Simulation summary

compound	symmetry	functional	electron mass (at 2° from [11−1]) [m_e]	electron mass (at 3° from [1−11]) [m_e]
MnFe3V2(PO4)6	P1	r2SCAN+U	8.1	10